DFT results

Calculations on a freestanding Hf0.5Zr0.5O2 membrane with (111) faces and 5 cation layers, derived from the centrosymmetric Pbcn polymorph (1 HF adsorbed on each side of the slab per 48 Å² cell, Hf and Zr on alternating planes, indexed to a 4.9 × 5.7 × 5.2 Å bulk cell) with r2SCAN+rVV10 (remark: not checked against measurements; it may have no barrier to the lower form; sensitive to the arrangement of H; only metastable) yield an average bond distance in metal layer 1 counting from the face with the higher vacuum energy of 2.059 Å, an average bond distance in metal layer 2 counting from the face with the higher vacuum energy of 2.090 Å, an average bond distance in metal layer 3 counting from the face with the higher vacuum energy of 2.088 Å, an average bond distance in metal layer 4 counting from the face with the higher vacuum energy of 2.089 Å and an average bond distance in metal layer 5 counting from the face with the higher vacuum energy of 2.061 Å.